Calculated properties

formula; system; theory; remark; log10 of the uptake rate ratio of Mo(110) to SiO2 at 250 °C; log10 of the uptake rate ratio of Mo(110) to SiO2 at 400 °C
clean Mo(110) vs. amorphous SiO2 with 4.1 OH/nm²; "initial uptake of MoO2Cl2 after the inhibitor benzotriazole (100 Pa; a full layer wherever it stays), precursor at 10 Pa"; transition-state theory on optB88-vdW//r2SCAN+rVV10 (no better than guessing on published processes); "r2SCAN+rVV10 missed its lab check on sticking probabilities; first steps on ideal surfaces, not a film's selectivity; one patch of a glass that a learned potential made; the slab has a lower form; this approach missed its lab check on selectivity; uptake on Mo(110) may be too high; uptake on SiO2 may be too low"; 6.1; 5.7